Computed values

Q: What does r2SCAN+rVV10 with HSE06 band edges give for InSe (0001) [P-6m2] deposited on fluorite ThO<sub>2</sub> (111)?
A: The valence offset (film less substrate) is 1.03 eV and the conduction offset (film less substrate) is -3.90 eV.

Q: What does r2SCAN+rVV10 with HSE06 band edges give for hexagonal InGaO<sub>3</sub> (0001) deposited on perovskite SrBiO<sub>3</sub> (011)?
A: The valence offset (film less substrate) is -2.29 eV and the conduction offset (film less substrate) is -0.0873 eV.